First-principles data

formula	case	functional	remark	quadrupole coupling C_Q of ¹¹⁵In [MHz]
InGaZnO₄ in the amorphous phase	In atom (bonded to 6 O; 3.86 Å from the defect) at an O vacancy (charge 0; the missing O was bonded to 1 In and 3 Ga; nearest metals Ga at 1.8 Å, Ga at 2.3 Å, Ga at 2.3 Å, In at 2.4 Å and Ga at 3.6 Å)	LAK on r2SCAN geometries	such values missed their lab check, which had only other elements; a learned potential made the glass; it may ionize in a larger cell	-208